Calculated properties

r²SCAN predicts that Ca4Cr6MoO16 (Fmm2) has a magnetization M of 0.00 Bohr magnetons per atom.
GGA-PBE predicts that TaNbCN (No. 8) (uniaxial strain ε = -1.2% along [100]) has a mean atomic volume of 11.2 A^3/atom.
GGA-PBE predicts that RuNiBi2 (No. 164) (biaxial ε∥ = -0.8%, (0001) plane) has a lattice parameter along the a axis of 4.126 angstrom, a cell length c of 5.541 angstrom, a crystallographic density Dx of 11.74 g/cm3, an average nearest-neighbour interatomic distance of 2.749 angstrom, a distance from ruthenium to the closest atom in its first coordination shell of 2.769 angstrom and a maximum first-shell bond length around ruthenium of 2.770 angstrom.
GGA-PBEsol gives L12 CoNi3 (No. 221) a mean atomic volume of 10.4 A^3/atom.